crystal	functional	work of separation (WoS) [J m-2]	shortest distance across the interface [Å]	contact potential across the interface [eV]
CoAl(110) (Pm3̄m) deposited on Co₂MnSi(110) (Fm3̄m)	r²SCAN+rVV10	5.35	2.42	0.218